Compound  Space group  System  Method  Remark  Result
Ru(0001) with no preadsorbed species  -  band of the symmetric Ru-O stretch of O bonded to C and three Ru (mixed with the motion of the slab's own bonds; skeletal bend at Ru bonded to O and 9 Ru; one mode per cell) at the reacting site before the step OMe* → O* + CH3* (earlier: OMe is adsorbed alone), slab model with a cell area of 1.0 nm²  r2SCAN+rVV10  such values missed their lab check in r2SCAN+rVV10  harmonic vibrational wavenumber ν̃ 341 cm^-1; harmonic frequency with H replaced by D 326 cm^-1
InP  -  C–Si defect pair (C_P–Si_In), charge 0, C3v symmetry, local vibrational mode: the highest of 6 found about its light atoms, shared by the defect's Si and C  r²SCAN  further local modes may be missing  ω_harm 658 cm^-1; harmonic frequency calculated in the 64-atom host supercell with one k-point 663 cm^-1; harmonic frequency with ¹³C substituted for ¹²C at the defect C atom 637 cm^-1; wavenumber ν̃ in the harmonic approximation (Si-30 replacing Si-28 on the defect's Si site) 653 cm^-1
α-quartz SiO2(10-10) with 7.6 vicinal silanols per nm²  -  band of the umbrella of CH3 bonded to Si (3 modes per cell) at the reacting site after the step O-H* + SiMe3(NMe2) → O-SiMe3* + HNMe2, slab model with a cell area of 1.3 nm²  HSE06-D3(BJ)  such values missed their lab check in r2SCAN+rVV10; the product may have lower forms  ω_harm (intensity-weighted mean) 1279 cm^-1
monoclinic HfO2  P21/c  C–La defect pair (C_O–La_Hf), charge -1, at a 4-fold site of O, C1 symmetry, local vibrational mode: the only one, an asymmetric Hf-C-Hf stretch  HSE06 at r2SCAN's lattice  its lab check passed, but had no case like this  ω_harm 887 cm^-1
hydroxylated α-Al2O3(0001) slab bearing 15.3 bridging OH per square nanometer of surface  -  band of the wag of CH2 bonded to two C (mixed with the bend of CH bonded to two C and Ru; C-C stretch of CH bonded to two C and Ru; one mode per cell) at the reacting site after the step O-H* + Ru(EtCp)2 → O-Ru(EtCp)* + EtCpH, slab model with a cell area of 1.4 nm²  rev-vdW-DF2  such values missed their lab check in r2SCAN+rVV10; the product may have lower forms  harmonic vibrational wavenumber ν̃ 1296 cm^-1
diamond (C)  -  S–C defect pair (S_C–C_i), charge +2, C1 symmetry, further mode above the host's phonon bands: the only one, largest on a C with 4 C as neighbours  r²SCAN  -  ω_harm 1386 cm^-1
GaN  -  Fe–Li defect pair (Fe_Ga–Li_Ga), charge -2, Cs symmetry, local vibrational mode: the highest of 9, mostly of atoms other than the defect's Li  HSE06 at r2SCAN's lattice  may lie within the host's longitudinal optical band  ω_harm 763 cm^-1
half a monolayer of O in threefold-hollow sites on Mo(110), 2×1  -  band of the N-H stretch of NH bonded to two Mo and N (one mode per cell) at the reacting site after the step N2H4 → NHNH2* + H* (N2H4 dissociates at a bond to H), slab model with a cell area of 1.1 nm²  rev-vdW-DF2  such values missed their lab check in r2SCAN+rVV10; the product may have lower forms  harmonic vibrational wavenumber ν̃ 3270 cm^-1
β-Si3N4(0001) (NH2: 6.0 nm⁻², NH: 6.0 nm⁻²)  -  band of the rock of CH3 bonded to N (mixed with the antisymmetric deformation of CH3 bonded to N; the highest in wavenumber of 3 such; one mode per cell) at the reacting site after the step N-Hf(NH2)(NMe2)2* + NH3 → N-Hf(NH2)2(NMe2)* + HNMe2 (earlier: Hf(NMe2)4 binds at N-H and loses NMe2 as HNMe2, then NH3 replaces the grafted group's NMe2 with NH2, releasing HNMe2), slab model with a cell area of 1.5 nm²  r2SCAN+rVV10  such values missed their lab check in r2SCAN+rVV10; the product may have lower forms  harmonic vibrational wavenumber ν̃ 1263 cm^-1
bare a-InGaZnO4  -  band of the umbrella of CH3 bonded to two Zn (mixed with the umbrella of CH3 bonded to Ga; one mode per cell) at the reacting site after the step AlMe2* → AlMe* + Me* (earlier: AlMe3 monomer dissociates at its bond to Me), slab model with a cell area of 1.2 nm²  r2SCAN+rVV10  such values missed their lab check in r2SCAN+rVV10; one small patch, and a learned potential made the glass; the product may have lower forms  harmonic vibrational wavenumber ν̃ 1222 cm^-1; harmonic frequency with H replaced by D 921 cm^-1
AsGa  -  Ga–Si defect pair (Ga_As–Si_As), charge -1, Cs symmetry, local vibrational mode: the highest of 3  HSE06 at r2SCAN's lattice  the structure may be metastable in r2SCAN  harmonic frequency calculated in the 64-atom host supercell with one k-point 398 cm^-1
4H-SiC  P63mc  Mg on Si's site next to Ti on Si's site, 4H polytype, charge -1, C1 symmetry, local vibrational mode: the highest of 4, mostly of atoms other than the defect's Mg, in a phonon gap  HSE06 at r2SCAN's lattice  its lab check passed, but had no case like this  ω_harm 707 cm^-1
CuAu-type As2GaIn  -  C–Te defect pair (C_As–Te_As), In and Ga in alternate (001) planes (the real alloy is mostly random), charge 0, Cs symmetry, local vibrational mode: the 2nd highest of 3, mainly a stretch of Ga-C  HSE06 at r2SCAN's lattice  -  harmonic frequency calculated in the 64-atom host supercell with one k-point 559 cm^-1
2H-Se2W  -  Mo–H defect pair (Mo_W–H_i), 2H polytype, at the measured lattice, charge 0, C2v symmetry, local vibrational mode: the highest of 3  r²SCAN  -  ω_harm 1327 cm^-1; harmonic frequency calculated in the 72-atom host supercell with one k-point 1304 cm^-1; harmonic wavenumber with deuterium substituted for the hydrogen atom of the defect 941 cm^-1
AlN  -  Zr–H defect pair (Zr_Al–H_i), charge -1, Cs symmetry, local vibrational mode: the 2nd highest of 3  PBEsol at r2SCAN's lattice  -  ω_harm 1483 cm^-1
cubic O3Y2  Ia-3  Ca–H defect pair (Ca_Y–H_i), charge 0, C1 symmetry, local vibrational mode: the 2nd highest of 3, a bend or wag of H across its bond to O  r²SCAN  -  ω_harm 939 cm^-1; harmonic wavenumber with deuterium substituted for the hydrogen atom of the defect 688 cm^-1; ¹⁸O-labelled mode wavenumber in the harmonic approximation (label replacing one ¹⁶O at 0.98 Å from the H of the defect) 938 cm^-1